DFT results

r2SCAN run on LaZnSi (space group P6_3/mmc, No. 194), point defect In(Si), substitution level 1/12 finished: unit-cell edge length a = 4.243 angstrom, length of lattice vector c = 17.67 angstrom, ⟨d⟩ from the doped site to its 3 NNs = 2.568 angstrom, volume change per atom = 1.548 %